Calculated properties

We ran r²SCAN+rVV10 on β-LiGaO2 and found that its density-of-states mass of the electrons is 0.41 mₑ, its electron mass in the lightest direction is 0.41 mₑ, its electron mass in the heaviest direction is 0.44 mₑ, its electrons' distance to the next band at their edge is 3.45 eV, its density-of-states mass of the holes is 2.38 mₑ and its hole mass in the lightest direction is 0.91 mₑ.

We ran r2SCAN on orthorhombic Ba1 Cu5 S4 (space group Imm2, #44) and found that its calculated band gap is 0.00 eV.

We ran PBEsol barriers and modes in the five-frequency model on Hf impurity in Rh at 750 °C and −0.8 GPa (remark: positive pressure is hydrostatic tension) and found that its log10 of the solute's D in cm²/s is -20.83.

We ran VASP (LDA) on Si:As (27 nm, 3.6×10¹⁹ cm⁻³) on Si:Al (1×10¹⁸ cm⁻³) annealed at 1000 °C for 320 s and found that its drive-in is 21.0 nm, its sheet resistance is 864 Ω/sq, its slope at the junction is 5.26 nm/decade and its active dopant at the surface is 3.09 10¹⁹ cm⁻³.